Simulation summary

Task: estimate the DFT (r2SCAN) result for interstitial-type In defect near the boundary of non-crystalline Al2O3 on non-crystalline InGaZn4O7 (1.6 Å into the amorphous InGaZn4O7 from interface 2, bonded to 5 O at charge +3, bonded to 4 O + 1 Zn at charge +1, Fermi level at the VBM of amorphous InGaZn4O7, against tetragonal In) (remark: one site in one model; includes a wider rearrangement of the stack; the defect moves or rebonds away from this site; not converged with the cell's size; its depth differs with its charge; not checked against measurements).
Answer: E_form(q = +3) -4.03 eV

Task: estimate the optB88-vdW//rev-vdW-DF2 result for WBr adsorbed on Si-terminated tetragonal WSi2(112) precovered with 14.5 Si per nm² (1.24 nm² cell) (remark: the same calculation in rev-vdW-DF2 missed its lab check on clean surfaces; the surface itself rearranges; the layer rearranges into a lower form than its reference; the search may have missed a lower arrangement of the layer).
Answer: reaction energy of formation from solid tungsten, gaseous HBr and gaseous H2 -0.99 eV and coverage-induced change in adsorption energy from the clean surface (positive if weaker) 0.22 eV

Q: What does hybrid DFT (HSE06) give for an oxygen vacancy near the a-Al2O3/β-Ga2O3(-201) interface (1.1 Å into the amorphous Al2O3 from interface 1, at a site bonded to 3 Al, Fermi level at the VBM of β-Ga2O3, against O2 molecules) (remark: one site in one model; not checked against measurements)?
A: The E_form(q = +1) is 3.23 eV and the E_form(q = 0) is 6.54 eV.

Q: What does rev-vdW-DF2 give for SiCl3 adsorbed on Si-terminated NiSi2(111) precovered with 5.2 Cl per nm² (1.15 nm² cell) (remark: this method missed its lab check on clean surfaces)?
A: The reaction energy to form it from the gases HCl, SiH4 and H2 is -2.87 eV and the coverage-induced change in adsorption energy from the clean surface (positive if weaker) is 0.46 eV.

Q: What does HISS give for a vacancy-trapped H atom on an O site in amorphous In–Ga–Sn–Zn–O, In:Ga:Sn:Zn = 2:1:1:2 (average over sites, Fermi energy at the conduction band bottom, with respect to ½O2 and ½H2) (remark: a learned potential made the glass; not checked against measurements)?
A: The E_form, charge state +1 is 3.58 eV.

Q: What does RPBE//rev-vdW-DF2 give for the CH3C(CH)N adsorbate on the Co/Si-terminated CoSi2(110) facet (remark: the same calculation in rev-vdW-DF2 missed its lab check)?
A: The reaction energy to form it from the gases CH4, NH3 and H2 is 3.58 eV.

Q: What does hybrid DFT (HSE06) give for C interstitial defect in the vicinity of the nitrided SiO2/4H-SiC{0001} polar-face interface (1.2 Å into the amorphous SiO2 from interface 1, the Si face, (0001), of 4H-SiC against nitrided SiO2, bonded to 1 C + 1 H at charge +2, bonded to 1 C + 1 H + 2 Si at charge -2, Fermi level at the VBM of 4H-SiC, against graphite) (remark: one site in one model; the defect moves or rebonds away from this site; not converged with the cell's size; not checked against measurements)?
A: The E_form(q = +2) is -0.89 eV.

Task: estimate the HISS result for N_O defect near the interface between amorphous HfO2 and the amorphous InGaZn4O7 beneath it (0.8 Å into the amorphous InGaZn4O7 from interface 2, at a site bonded to 1 Hf + 1 In + 2 Zn, Fermi level at the VBM of amorphous InGaZn4O7, against N2 molecules and O2 molecules) (remark: one site in one model; includes a wider rearrangement of the stack; not checked against measurements).
Answer: E_form(q = +5) -7.84 eV and E_form(q = +1) 2.11 eV

Q: What does rev-vdW-DF2 give for CHCHCC(O)CH2CH2CC adsorbed on Ir(100) (remark: this method missed its lab check)?
A: The reaction energy to form it from the gases CH4, H2O and H2 is 6.41 eV.

Q: What does optB88-vdW//rev-vdW-DF2 give for SiH3SiHSiH3 adsorbed on Si-terminated MnP-type RhSi(011) (axes b < a < c) precovered with 8.8 Cl per nm² (1.58 nm² cell) (remark: the same calculation in rev-vdW-DF2 missed its lab check on clean surfaces; an adsorbed state may be short-lived)?
A: The ΔE_form (ref. SiH4(g) and H2(g)) is -1.21 eV.

Q: What does DD-PBE0 give for interstitial F in amorphous InGaZnO4 of low density (5.53 g/cm³) (at a site where it rests at charge -1 as a fluoride ion, with F bonded to Ga at 2.03 Å, Zn at 2.27 Å, In at 2.58 Å, Fermi level at the conduction band minimum, against ½F2) (remark: a learned potential made the glass; not checked against measurements; one site in one model; includes a lasting rearrangement of the glass)?
A: The E_form, charge state -1 is -3.48 eV.

Q: What does RPBE//rev-vdW-DF2 give for CH2CH2OH adsorbed on Ru(0001) precovered with 1.3 dmpd per nm² (1.59 nm² cell, dmpd: 2,4-dimethylpentadienyl) (remark: the same calculation in rev-vdW-DF2 missed its lab check on clean surfaces)?
A: The reaction energy to form it from the gases CH4, H2O and H2 is 2.69 eV.

Task: estimate the RPBE//rev-vdW-DF2 result for RhO(hfac) adsorbed on Rh(100) (hfac: hexafluoroacetylacetonate) (remark: the same calculation in rev-vdW-DF2 missed its lab check).
Answer: formation energy referenced to solid Rh and gas-phase H2O, CH4, HF and H2 12.70 eV

Q: What does RPBE//rev-vdW-DF2 give for Cu(CF2C(O)CHC(CF3)O)(cod) adsorbed on Al/Cu-terminated η2-CuAl(001) (axes b < c < a) (cod: 1,5-cyclooctadiene) (remark: the same calculation in rev-vdW-DF2 missed its lab check)?
A: The formation energy referenced to solid Cu and gas-phase CH4, H2O, HF and H2 is 19.90 eV.

Task: estimate the DFT (r2SCAN) result for H_O (one H on an O site) in amorphous In-Si-Zn oxide with In:Si:Zn = 3:1:2 (average over sites, Fermi energy at the conduction band bottom, with respect to ½O2 and ½H2) (remark: a learned potential made the glass; not checked against measurements; some of its traps are shallow in r2SCAN, and may ionise in a larger cell; at some sites another trap is over 1 eV lower).
Answer: E_form, charge state -1 4.60 eV

Task: estimate the DFT (r2SCAN) result for N_O defect near the interface between amorphous HfO2 and the amorphous In3GaZn2O8 beneath it (0.5 Å into the amorphous HfO2 from interface 1, at a site bonded to 2 Hf + 1 In + 1 Zn, Fermi level at the VBM of amorphous In3GaZn2O8, against N2 molecules and O2 molecules) (remark: one site in one model; includes a wider rearrangement of the stack; not checked against measurements).
Answer: E_form(q = +1) 4.46 eV

Q: What does DFT (r2SCAN) give for interstitial-type O defect near the boundary of non-crystalline HfO2 on non-crystalline InGa3Zn2O8 (1.0 Å into the amorphous InGa3Zn2O8 from interface 2, bonded to 1 Hf + 1 In + 2 O at charge +2, bonded to 2 Hf + 1 In at charge -2, Fermi level at the VBM of amorphous InGa3Zn2O8, against O2 molecules) (remark: one site in one model; the defect moves or rebonds away from this site; not converged with the cell's size; not checked against measurements)?
A: The E_form(q = -2) is 2.81 eV.

Task: estimate the HSE06 (relaxed in HSE06) result for an O vacancy holding one H in amorphous In-Ga-Sn oxide (In:Ga:Sn = 1:1:1) (mean over sites, Fermi level at the conduction band minimum, against ½O2 and ½H2) (remark: a learned potential made the glass; not checked against measurements; some of its traps are shallow in r2SCAN, and may ionise in a larger cell; at some sites another trap is over 1 eV lower).
Answer: E_form, charge state -1 4.70 eV

Task: estimate the r²SCAN+rVV10//rev-vdW-DF2 result for Co(CO)2 adsorbed on the CO-precovered (6.6 nm⁻²), Al/Co-terminated CoAl(110) surface (surface cell area 0.91 nm²) (remark: the same calculation in rev-vdW-DF2 missed its lab check on clean surfaces; the energy of spin polarization is rev-vdW-DF2's; the program warned about an electronic state; the layer rearranges into a higher form than its reference, and a lower one may exist; the slab's lower magnetic state isn't used).
Answer: formation energy ΔE_f with respect to solid cobalt and gaseous CH4, H2O and H2 3.90 eV

Task: estimate the HISS result for interstitial H near the GeO2/Ge(110) interface (7.7 Å from interface 1 into the Ge, 2×Ge bonds at Q = +1, 1×Ge bonds at Q = -1, E_F at Ge valence-band top, chemical potential from the isolated H2 molecule) (remark: one site in one model; its depth differs with its charge; not checked against measurements).
Answer: E_form(q = -1) 2.29 eV

Q: What does hybrid DFT (HSE06) give for interstitial-type O defect near the boundary of non-crystalline Al2O3 on non-crystalline InGa3Zn2O8 (2.2 Å into the amorphous InGa3Zn2O8 from interface 1, bonded to 1 Al + 1 In + 1 Zn at charge +2, bonded to 2 Al + 1 Ga + 1 Zn at charge -2, Fermi level at the VBM of amorphous InGa3Zn2O8, against O2 molecules) (remark: one site in one model; the defect moves or rebonds away from this site; not converged with the cell's size; not checked against measurements)?
A: The E_form(q = +2) is -2.02 eV.

Q: What does RPBE//rev-vdW-DF2 give for CH3CHCH3 on Al/Cu-terminated θ-CuAl2(101) (remark: the same calculation in rev-vdW-DF2 missed its lab check)?
A: The ΔE_form (ref. CH4(g) and H2(g)) is 2.41 eV.

Q: What does hybrid DFT (HSE06) give for V_Si near the Al2O3/Si(001) interface (4.6 Å into the Si from interface 2, the lower (001) face of Si against Al2O3, at a site bonded to 4 Si, Fermi level at the VBM of Si, against Si) (remark: one site in one model; a nearby site is lower; a lower state of another sort isn't counted; not converged with the cell's size; not checked against measurements)?
A: The E_form(q = -2) is 5.33 eV.

Task: estimate the hybrid DFT (HSE06) result for interstitial-type O defect near the boundary of non-crystalline HfO2 on non-crystalline In2O3 (2.4 Å into the amorphous HfO2 from interface 1, bonded to 1 Hf + 2 O at charge +2, bonded to 2 Hf + 2 In at charge -2, Fermi level at the VBM of amorphous In2O3, against O2 molecules) (remark: one site in one model; the defect moves or rebonds away from this site; not checked against measurements).
Answer: E_form(q = +1) -0.25 eV, E_form(q = 0) 0.52 eV, E_form(q = -1) 2.56 eV and E_form(q = -2) 3.56 eV

Task: estimate the hybrid DFT (HSE06) result for V_N near the SiO2/Al0.25Ga0.75N interface on the polar faces of Al0.25Ga0.75N (3.9 Å into the Al0.25Ga0.75N from interface 1, the metal face, (0001), of Al0.25Ga0.75N against SiO2, at a site bonded to 2 Al + 2 Ga, Fermi level at the VBM of Al0.25Ga0.75N, against N2 molecules) (remark: one site in one model; includes a wider rearrangement of the stack; not converged with the cell's size; an unsure charge correction; not checked against measurements).
Answer: E_form(q = +3) 0.34 eV

Task: estimate the DFT (r2SCAN) result for a Si vacancy near the interface of SiO2 on Si(001) under 1.5% biaxial tension (2.1 Å into the Si from interface 1, at a site bonded to 4 Si, Fermi level at the VBM of Si, against Si) (remark: one site in one model; the defect moves or rebonds away from this site; includes a wider rearrangement of the stack; its rebonding leaves an atom further out short of a bond; not checked against measurements).
Answer: E_form(q = -1) 2.42 eV

Q: What does HISS give for oxygen interstitial (O_i) in a-In-Ga-Zn-O with In:Ga:Zn = 1:3:2 (site hosting a peroxide anion at net defect charge 0, cation–O distances 1.92 Å (Ga) and 2.12 Å (Zn) for one atom, 1.89 Å (Ga) and 2.00 Å (Zn) for the other, electron chemical potential at the CBM, ½O2 reference state) (remark: a learned potential made the glass; not checked against measurements, and a related check on crystals missed; one site in one model; includes a lasting rearrangement of the glass)?
A: The E_form, charge state -2 is -2.25 eV.

Q: What does RPBE//rev-vdW-DF2 give for CH3CH2O adsorbed on Mo(110) already carrying 4.5 N(CH3)2 adsorbates per square nanometre (surface cell area 1.12 nm²) (remark: the same calculation in rev-vdW-DF2 missed its lab check on clean surfaces; the layer rearranges into a higher form than its reference, and a lower one may exist)?
A: The reaction energy to form it from the gases CH4, H2O and H2 is 2.16 eV and the coverage-induced change in adsorption energy from the clean surface (positive if weaker) is 1.19 eV.

Task: estimate the DFT (r2SCAN) result for nitrogen incorporated in place of oxygen in an amorphous In-Zn-O network (In-to-Zn ratio of 5 to 1) (at an O site with original In–O bond lengths of 2.05, 2.09 and 2.09 Å, E_F at the CBM, referenced to ½N2 and ½O2) (remark: a learned potential made the glass; not checked against measurements, and a related check on crystals missed; one site in one model; may include the glass's own relaxation; in a larger cell the conduction band may take its electrons; includes a lasting rearrangement of the glass).
Answer: E_form, charge state +1 4.29 eV

Q: What does rev-vdW-DF2 give for Al(CH3)3Br adsorbed on Al-terminated D023-ZrAl3(110) (remark: this method missed its lab check)?
A: The formation energy ΔE_f with respect to solid aluminum and gaseous HBr, CH4 and H2 is -0.43 eV.

Q: What does optB88-vdW//rev-vdW-DF2 give for Al(dmap)I adsorbed on Al-terminated Ni2Al3(10-11) (dmap: 1-dimethylamino-2-propoxide) (remark: the same calculation in rev-vdW-DF2 missed its lab check)?
A: The ΔE_f relative to Al(s), CH4(g), H2O(g), NH3(g), HI(g) and H2(g) is -0.35 eV.

Task: estimate the hybrid DFT (HSE06) result for substitutional C on the Si site near the Si3N4 surface covered with SiO2 (1.8 Å into the amorphous SiO2 from interface 2, at a site bonded to 1 N + 3 O, Fermi level at the VBM of amorphous Si3N4, against graphite and Si) (remark: one site in one model; includes a wider rearrangement of the stack; its depth differs with its charge; not checked against measurements).
Answer: E_form(q = -1) 9.46 eV and E_form(q = -2) 12.32 eV